Crystal; Space group; System; Functional; Remark; log10 permeability in atoms/(m·s) at 100 °C; log10 permeability in atoms/(m·s) at 400 °C; log10 permeability in atoms/(m·s) at 800 °C
IrAl; Pm-3m; interstitial fluorine (F_i) diffusion, HF/H2 atmosphere at 1 bar per gas, treated as a dilute solid solution with no compound precipitation; r²SCAN+rVV10 + harmonic transition-state theory on rescaled r²SCAN geometries and vibrations; "not checked against measurements; the real crystal is probably full of vacancies, unlike this ideal one"; -52.0; -20.9; -6.3
rhodium aluminide; Pm-3m; interstitial oxygen (O_i) diffusion, H2O/H2 atmosphere at 1 bar per gas, treated as a dilute solid solution with no compound precipitation; RPBE + harmonic transition-state theory on rescaled r²SCAN geometries and vibrations; not checked against measurements; -20.5; -2.1; 6.5
NiAl; Pm-3m; C migration by the interstitial mechanism, under 1 bar each of CH4 and H2, as if the solution stayed dilute and no compound formed; RPBE + harmonic transition-state theory on rescaled r²SCAN geometries and vibrations; not checked against measurements; -30.2; -4.3; 7.9
dinickel silicide; Pnma; interstitial fluorine (F_i) diffusion, parallel to [010] (fastest direction), F2 pressure of 1 bar, dilute-solution approximation, ignoring compound precipitation; PBEsol + harmonic transition-state theory on rescaled r²SCAN geometries and vibrations; not checked against measurements; -4.9; 5.1; 9.8
TiSi2; Cmcm; H migration by the interstitial mechanism, no tunneling, in the fastest direction, along [100], under 1 bar of H2, as if the solution stayed dilute and no compound formed; PBEsol + harmonic transition-state theory on rescaled r²SCAN geometries and vibrations; not checked against measurements; 3.3; 10.4; 13.8
cobalt aluminide; Pm-3m; interstitial chlorine (Cl_i) diffusion, Cl2 atmosphere at 1 bar, treated as a dilute solid solution with no compound precipitation; r²SCAN+rVV10 + harmonic transition-state theory on rescaled r²SCAN geometries and vibrations; "not checked against measurements; run without spin, though r2SCAN would give the crystal moments; the small cell strains the interstitial, raising its energy; the small cell strains the saddle, raising its energy"; -89.4; -41.7; -19.5
rhodium metal; Fm-3m; interstitial chlorine (Cl_i) diffusion, HCl/H2 atmosphere at 1 bar per gas, treated as a dilute solid solution with no compound precipitation; r²SCAN + harmonic transition-state theory; "not checked against measurements; the small cell strains the interstitial, raising its energy; the small cell strains the saddle, raising its energy"; -85.3; -39.7; -18.4
scandium trialuminide; Pm-3m; interstitial phosphorus (P_i) diffusion, P2 atmosphere at 1 bar, treated as a dilute solid solution with no compound precipitation; PBEsol + harmonic transition-state theory on rescaled r²SCAN geometries and vibrations; not checked against measurements; -15.2; -0.5; 6.4